DFT results

SevenNet-0 (machine-learned potential) run on Cu2Na2Se4Zr (C2/m), in the unit cell of Na2Cu2ZrS4 (remark: without LO-TO splitting) finished: highest zone-center phonon = 225 cm-1
DFT-PBEsol run on Cs2I6Po (I4/m), under biaxial strain of +4.5% in the (001) plane (remark: without LO-TO splitting) finished: highest zone-center phonon = 139 cm-1
DFT (r2SCAN) run on InN3Sc2 (P-3m1), uniaxially strained by -0.5% along [0001] (remark: without LO-TO splitting) finished: highest zone-center phonon = 634 cm-1
DFT-PBEsol run on AsBaO6Sb (P312) (remark: without LO-TO splitting) finished: highest zone-center phonon = 673 cm-1
SevenNet-0 (machine-learned potential) run on CaO6Sc2Zr (R-3) (remark: without LO-TO splitting) finished: highest zone-center phonon = 592 cm-1
hybrid DFT (HSE06) run on Ta2CrCo (Fm-3m), on the lattice of Ta2CrRu (remark: without LO-TO splitting) finished: highest zone-center phonon = 264 cm-1
PET-OMat-S (machine-learned potential) run on Hg2S2Se2Ti (Fmm2) (remark: without LO-TO splitting) finished: highest zone-center phonon = 391 cm-1
DFT (r2SCAN) run on ordered Sr0.5Ca0.5O (P4/mmm), P = 4 GPa (remark: without LO-TO splitting) finished: highest zone-center phonon = 404 cm-1
DFT-PBEsol run on WC-type TeZr (remark: without LO-TO splitting) finished: highest zone-center phonon = 211 cm-1
DFT (r2SCAN) run on CuTe4Zn3 (P-43m), under biaxial strain of +2% in the (110) plane (remark: without LO-TO splitting) finished: highest zone-center phonon = 175 cm-1
hybrid DFT (HSE06) run on Rb2SnTe4Zn (I-42m) (remark: without LO-TO splitting) finished: highest zone-center phonon = 204 cm-1
DFT-PBEsol run on AlBN2 (P-4m2), at 10 GPa (remark: without LO-TO splitting) finished: highest zone-center phonon = 970 cm-1
PET-OMAD-S (machine-learned potential) run on InNZr3 (Pmmm) (remark: without LO-TO splitting) finished: highest zone-center phonon = 572 cm-1
DFT-PBEsol run on Cs2K2ZnP2 (R-3m) (remark: without LO-TO splitting) finished: highest zone-center phonon = 410 cm-1
DFT (r2SCAN) run on ZnHgTe2 (P-4m2) (remark: without LO-TO splitting) finished: highest zone-center phonon = 166 cm-1
PET-OMat-S (machine-learned potential) run on YMn2Pb2 (I4/mmm) (remark: not the ground state; without LO-TO splitting) finished: highest zone-center phonon = 185 cm-1
DFT (r2SCAN) run on RbSeTl (R3m) (remark: without LO-TO splitting) finished: highest zone-center phonon = 130 cm-1
DFT (r2SCAN) run on CuIrMg4 (I422), P = 7.5 GPa (remark: without LO-TO splitting) finished: highest zone-center phonon = 341 cm-1
SevenNet-l3i5 (machine-learned potential) run on BBr2KMgO3Zn (R3) (remark: without LO-TO splitting) finished: highest zone-center phonon = 1208 cm-1
HSE06+D3(BJ) run on FLiO3S (C2/m) (remark: without LO-TO splitting) finished: highest zone-center phonon = 1370 cm-1
DFT-PBEsol run on Bi3CuO6 (P2/m) (remark: without LO-TO splitting) finished: highest zone-center phonon = 586 cm-1
DFT-PBEsol run on Co3Mn4Pt (Im-3m) (remark: without LO-TO splitting) finished: highest zone-center phonon = 321 cm-1
DFT (r2SCAN) run on BaAu2PbTe4 (I222) (remark: without LO-TO splitting) finished: highest zone-center phonon = 179 cm-1
DFT-PBEsol run on CsF5RbSb (Amm2), (100) in-plane biaxial strain of +1.6%, no out-of-plane cell relaxation (remark: without LO-TO splitting) finished: highest zone-center phonon = 520 cm-1
SevenNet-0 (machine-learned potential) run on Cu2HfSi2 (I4/mmm) (remark: without LO-TO splitting) finished: highest zone-center phonon = 550 cm-1
BEEF-vdW run on AgAl3 (Pmmm), in the unit cell of NiAl3 (remark: without LO-TO splitting) finished: highest zone-center phonon = 412 cm-1
DFT-PBEsol run on Bi2Mg2Sr (I4/mmm), under biaxial strain of +2% in the (001) plane (remark: without LO-TO splitting) finished: highest zone-center phonon = 231 cm-1
r2SCAN+rVV10 run on HI2KSn (P21/m), in the unit cell of KSnFI2 (remark: without LO-TO splitting) finished: highest zone-center phonon = 1477 cm-1
PET-MAD-S 1.6 (machine-learned potential) run on AsBGaSb (P3m1) (remark: without LO-TO splitting) finished: highest zone-center phonon = 644 cm-1
DFT (r2SCAN) run on Cl6KMgP (P312), under biaxial strain of +2.4% in the (10-10) plane (remark: without LO-TO splitting) finished: highest zone-center phonon = 368 cm-1
DFT-PBEsol run on Pb2S4Si (P21/m) (remark: without LO-TO splitting) finished: highest zone-center phonon = 530 cm-1
DFT-PBEsol run on Ga2S2Se (Cc) (remark: without LO-TO splitting) finished: highest zone-center phonon = 386 cm-1